Crystal	Symmetry	System	Theory	Lowest optical phonon at the zone centre (negative if imaginary) [cm⁻¹]
Ir₅Ru	Cmmm	+3% biaxial strain in the (001) plane	GGA-PBEsol	94.74
inverse perovskite InNSc₃	-	-3.6% uniaxial strain along [110]	HSE06	152.5
Ca2PbI6	C2/m	-	vdW-DF2	23.35
omega-titanium	-	-0.75% uniaxial strain along [0001]	GGA-PBEsol	143.4